rev-vdW-DF2 run on the reaction Rh(acac)3* → Rh(acac)2* + acac* on Al/Rh-terminated RhAl(110), acac: acetylacetonate (remark: this method puts whole depositions too far uphill) finished: ΔE_rxn (species adsorbed separately) = -2.43 eV